Compound; Case; Theory; Remark; Segregation energy from a substitutional site in bulk RhAl (negative if bound) (most stable site) [eV]
Σ5 (310)[001] symmetric tilt coincidence-site-lattice boundary in CsCl-type RhAl with Ti occupying the Rh site; 1 solute atom per 0.84 nm²; RPBE; not checked against measurements; -1.36